Simulation summary

r2SCAN+rVV10 predicts that the reaction O-H* + O-InMe2* → (O)2InMe* + CH4 (later ligand exchange; following O-H* + InMe3 → O-InMe2* + CH4; the grafted In is bonded to one O and one OH of the surface) on 2×1-reconstructed silicon (100) surface with each dimer capped by one OH and one H, every OH at the same end along the row (simulation cell of area 1.18 nm²) has a H-C distance at the transition state (a bond that the reaction forms) of 1.43 Å, a O-H distance at the transition state (a bond that the reaction breaks) of 1.23 Å, a In-C distance at the transition state (a bond that the reaction breaks) of 2.36 Å and a lower bound on the transition state's imaginary frequency of 1319 cm-1.